Computed values

rev-vdW-DF2 gives the ligand dissociation step Al(CH3CH(CH2)CH3)Cl_ads → AlCl_ads + CH3CH(CH2)CH3_ads on the Al-terminated Ni2Al3(10-11) slab (remark: the barrier may be too low, as DFT didn't follow the whole path) a Al-C distance in the transition state (breaking bond) of 2.51 Å, a magnitude of the transition state's imaginary frequency (rigid slab) of 20 cm-1, a net Bader charge on the adsorbate in the transition state of -0.96 e and a zero-point correction to the forward barrier of -0.03 eV.
HSE06 predicts that a titanium-on-hafnium substitution paired with a sulfur-on-oxygen substitution (TiHf–SO) in monoclinic hafnia (charge -1, spin 1/2, on the O site with 3 Hf at a mean 2.08 Å, about C1 symmetry, nucleus: S with 1 Ti at 2.31 Å and 2 Hf at 2.40 to 2.49 Å, part of the defect, 2.31 Å from the atom with the most spin) has a quadrupole coupling eQVzz/h of ³³S of -4.51 MHz, a field-gradient asymmetry η of 0.40, a net spin on the atom (in its Voronoi cell) of 0.011 electrons, a net s spin on the atom (in its PAW sphere) of -0.002 electrons, a net p spin on the atom (in its PAW sphere) of -0.009 electrons and a net d spin on the atom (in its PAW sphere) of 0.006 electrons.
LC-ωPBE-D3(BJ)/SMD//B3LYP-D4 gives the wet-etch step in which OH⁻(aq) breaks the Si-Si bond of SiF3-Si(SiH3)2GeH3 (cluster model of SiGe) (3 extra explicit H2O, [etchant] = 1 M, associative pathway) (remark: this method missed its lab check) a Gibbs energy of the product complex relative to the separated reactants (25 °C) of -150.1 kJ/mol.
r²SCAN+rVV10 gives the band of the Si-H stretch of SiH bonded to three Si (4 modes per cell) beside the reacting site before the step GeCl4(g) → GeCl3* + Cl* (at two bonded surface atoms (bare Si and bare Si)) on (110)-oriented silicon with hydrogen surface termination outside the reaction site (1.3 nm² supercell) a mean length of the stretching bonds of 1.495 Å and a Cartesian force constant between the bond's two atoms (along the bond) of 15.8 eV/Å².
RPBE//rev-vdW-DF2 gives cyclo[CCCH2CHCCCHCH] adsorbed on Ir(100) (remark: the same calculation in rev-vdW-DF2 missed its lab check) a formation energy (against CH4(g) and H2(g)) of 10.27 eV.
ωB97X-D3(BJ) gives the encounter complex for gas-phase conversion of InH2F and AlH3 into InH3 and AlH2F by ligand exchange (multiplicity = 1) a In-F distance (bond that the reaction breaks) of 1.95 Å, a In-F Mayer bond order (bond that the reaction breaks) of 0.81, a Al-H distance (bond that the reaction breaks) of 1.75 Å, a Al-H Mayer bond order (bond that the reaction breaks) of 0.54, a In-H distance (bond that the reaction forms) of 1.91 Å and a In-H Mayer bond order (bond that the reaction forms) of 0.40.
r²SCAN+rVV10//rev-vdW-DF2 predicts that Al(CH3CH(CH2)CH3)3 adsorbed on Al/Ni-terminated NiAl(110) precovered with 3.0 (EtCp) per nm² (1.64 nm² cell) (remark: the same calculation in rev-vdW-DF2 missed its lab check on clean surfaces) has an adsorption energy (negative if bound) of -0.96 eV.
r²SCAN on PBEsol geometries gives randomly placed Zr atoms on Al sites in copper dialuminide (space group I4/mcm) (c = 2.9/100 per lattice site, or 4% relative to Al sites only) (remark: many defects may have changed form on relaxing) a rough share of the projected density of states at the Fermi level (on Cu) of 50 %, a rough share of the projected density of states at the Fermi level (on Al) of 38 % and a rough share of the projected density of states at the Fermi level (on Zr) of 12 %.
r²SCAN ΔSCF gives a Zn atom (with a share of the trapped electrons; neighbours O at 2.08, 2.11 and 2.17 Å; nearest metal Zn at 2.60 Å; 1.56 Å from the defect) at an O vacancy (charge 0; the missing O was bonded to 4 Zn; nearest metals Zn at 1.6 Å, Zn at 1.6 Å, Zn at 1.7 Å, Zn at 2.1 Å and Ga at 3.5 Å) in amorphous indium gallium zinc oxide with an atomic ratio of In:Ga:Zn = 5:1:6 (remark: not checked against measurements; a learned potential made the glass) a core-level Zn 2p binding-energy shift (relative to its element's mean in the defect-free film) of 0.53 eV.
r2SCAN predicts that interstitial phosphorus (P(i)) in MgZn3Se4 (space group P-43m) (ordered alloy) (remark: the guest may have taken a host atom's site) has a distance from the P atom to its nearest neighbour, Se (charge +3) of 2.29 Å.
HSE06 ΔSCF predicts that a Ga atom (bonded to 2 O at 1.78 to 2.12 Å and 2 N at 1.93 to 1.94 Å; 2.1 Å from the defect's centre; 0.6 Å into the GaN from the interface) at an N vacancy (charge +1; 0.6 Å into the GaN from the interface) in a stack of GaN(1-100)–SiO2 interface structure (remark: atoms' shifts narrowly missed their lab check; one small model of the interface; atoms move off their sites) has a core-level Ga 2p binding-energy shift (relative to the same atom without the defect) of 1.05 eV.
r²SCAN+rVV10 predicts that the reaction SnCl2(g) + H* → SnHCl2* (insertion in a surface bond) at a surface Ge atom on H-terminated Ge(111) (surface cell area 1.25 nm²) (remark: not checked against measurements) has an adsorption energy before reaction (negative if bound) of -0.54 eV and a reaction energy (from the separated reactants to the product) of -0.67 eV.
r2SCAN gives a free-standing 1.29 nm diameter [100] nanowire of titanium trialuminide (space group I4/mmm) (D022, Al24Ti8 per repeat unit, i.e. 32 atoms) (remark: this method missed its lab check on elements' work functions; magnetic here, unlike the bulk, perhaps spuriously) a work function of 3.95 eV.
PBEsol at r²SCAN's lattice gives a silicon-on-zinc substitution paired with a lithium-on-zinc substitution (SiZn–LiZn) in zinc oxide (charge +1, Cs symmetry, local vibrational mode: the 2nd highest of 8 found about its light atoms, mainly a stretch of O-Si) (remark: its lab check passed, but had no case like this; further local modes may be missing) a harmonic wavenumber of 793 cm-1.
r²SCAN + defect scattering theory predicts that an aluminum monovacancy paired with interstitial nitrogen (V(Al)–N(i)) in scandium trialuminide (space group Pm-3m) (remark: not checked against measurements) has a residual resistivity in the dilute limit of 20.4 μΩ cm per at.%.
r²SCAN+rVV10 predicts that the reaction Si-N-H* + TaCl5 → Si-N-TaCl4* + HCl (next cycle's ligand exchange; following N-H* + SiCl4 → N-SiCl3* + HCl and then N-SiCl3* + NH3 → N-SiCl2(NH2)* + HCl and then N-SiCl2(NH2)* + NH3 → N-SiCl(NH2)2* + HCl and then N-SiCl(NH2)2* + NH3 → N-Si(NH2)3* + HCl; the grafted Si is bonded to one NH of the surface) on (0001) surface of β-Si3N4 covered with NH2 (6.0 nm⁻²) and NH (6.0 nm⁻²) (1.50 nm² surface cell) (remark: not checked against measurements) has an adsorption energy before reaction (negative if bound) of -1.86 eV, a reaction energy (from the separated reactants to the separated products) of -0.67 eV, a reaction energy (from the separated reactants to the separated products, at the best site found) of -0.78 eV, a reaction energy (from the separated reactants to the adsorbed products, before desorption) of -1.04 eV and a desorption energy of the gaseous product of 0.37 eV.
PBE0-D3(BJ)//ωB97X-D3(BJ) gives the gas-phase dissociative ionization e⁻ + W(CO)5(PMe3) → W(CO)4(PMe3) + CO⁺ + 2 e⁻ (remark: not checked against measurements) a thermochemical threshold energy at 0 K of 16.09 eV.
HSE06-D3(BJ)//r²SCAN+rVV10 predicts that the etch step (*O)3SiF + HF(g) + NH3(g) → (*O)2SiF2 + *OH + NH3(g) (HF breaking the Si-O back bond, with NH3 as the proton's relay) on hydroxylated α-cristobalite SiO2(101) with 4.9 single silanols per nm² (surface unit cell of 1.63 nm²) (remark: not checked against measurements; a proton is already shared or passed in the adsorbed state) has a co-adsorption energy of both molecules before reaction (negative if bound) of -1.59 eV.
LAK on r²SCAN geometries predicts that an O atom (bonded to 2 In, 1 Ga and 1 Zn; 3.01 Å from the defect) at an O vacancy (charge +2; the missing O was bonded to 4 In; nearest metals In at 2.2 Å, In at 2.4 Å, In at 2.5 Å, In at 2.7 Å and In at 3.6 Å) in amorphous indium gallium zinc oxide with an atomic ratio of In:Ga:Zn = 4:1:1 (remark: such values missed their lab check; a learned potential made the glass) has a quadrupole coupling C_Q of ¹⁷O of 2.68 MHz.
r²SCAN molecular dynamics gives the recoil ejection of AlF from the surface of fluorinated alpha-Al2O3 (1-102) bearing 8.2 on-top F/nm² and 8.2 bridge-bonded F/nm² (centre-of-mass kick of 15.79 eV on AlF along the outward normal, anchored by 3 Al-O and 2 Al-F bonds, Al lying 1.57 Å under the highest atom, 1.22 nm² cell, 0 K, one trajectory) a force pulling the AlF back (at 6.67 fs) of 3.40 eV/Å, a force pulling the AlF back (at 13.58 fs) of 4.48 eV/Å, a force pulling the AlF back (at 21.04 fs) of 4.34 eV/Å, a force pulling the AlF back (at 28.03 fs) of 3.81 eV/Å, a force pulling the AlF back (at 37.32 fs) of 3.43 eV/Å and a force pulling the AlF back (at 47.78 fs) of 1.84 eV/Å.
PBE0-D3(BJ) on r²SCAN+rVV10 geometries gives the reaction Si-O + H2 → Si-H + H-O of one molecule with one Si-O bond in amorphous MgSiO3 (at one 1.62 Å bond picked for a low product, with the attacked Si bonded to 4 O, and the leaving O to 1 Si and 2 Mg at angles of 91° and 170° to the bond) (remark: not checked against measurements; a learned potential made the glass; other bonds change too; the search is unsure in glasses with a metal) an energy of the molecule beside the bond before it reacts (relative to the free gas and the empty glass) of 0.54 eV.
HSE06 on r²SCAN geometries predicts that a Zn atom (bonded to 4 O at 1.88 to 2.00 Å) in amorphous indium gallium zinc oxide with an atomic ratio of In:Ga:Zn = 1:1:4 (quenched structure 6, no defects) (remark: such values missed their lab check; a learned potential made the glass) has a quadrupole coupling C_Q of ⁶⁷Zn of -18.2 MHz.
PBEsol gives cubic zinc-blende GaN with 8.33% of the cations substituted by Li and 8.33% by Ta (fully relaxed Ga40Li4Ta4N48 supercell, one special quasi-random structure) (remark: not checked against measurements) a lattice constant a of 4.530 Å.
r2SCAN predicts that a lanthanum monovacancy paired with a nitrogen-on-oxygen substitution (VLa–NO) in rhombohedral perovskite LAO (charge +1, C1 symmetry, local vibrational mode: the 2nd highest of 2 found about its light atoms, an asymmetric O-N-O stretch) has a share of the mode's kinetic energy (on the defect's N) of 0.49, a share of the mode's kinetic energy (on an O 1.37 Å from the defect's N) of 0.18, a share of the mode's kinetic energy (on an O 1.40 Å from the defect's N) of 0.15 and an angle of the motion from the c axis (for the defect's N) of 39 degrees.